{"formula": "ScPtPd2", "sg": "P4/mmm, No. 123", "case": "neutral palladium on the scandium site (Pd(Sc)), 32-atom cell, from the pure elements", "xc": "r2SCAN+SOC", "remark": "doubtful: it includes the strain energy of another functional's geometry", "energy of formation [eV]": 3.89}
{"formula": "Sc8Ge3BiTe4", "sg": "R-3m, No. 166", "case": "neutral scandium monovacancy (V(Sc)) (next to 1 Bi, 2 Ge and 3 Te), 32-atom cell, from the pure elements", "xc": "DFT (LDA)", "remark": "doubtful: it includes the strain energy of another functional's geometry", "energy of formation [eV]": 3.40}